Computed values

NiFeSnO4 (Imma, orthorhombic) was studied in r2SCAN+U, where its electron mass (along b) equals 0.31 m_e, its electron mass (along c) equals 0.34 m_e and its electron mass (along a) equals 0.34 m_e.